First-principles data

[HSE06] Si, sulfur-vacancy complex, charge +1, spin 1/2, about Cs symmetry, nucleus: S with 3 Si at 2.31 to 2.32 Å, part of the defect, 4.03 Å from the atom with the most spin (remark: rough, as it's sensitive to the k-mesh; the isotropic part lacks core polarization): A_iso(³³S) = 1.77 MHz, ³³S axial hyperfine coupling constant b (where A∥ = a + 2b) = 0.30 MHz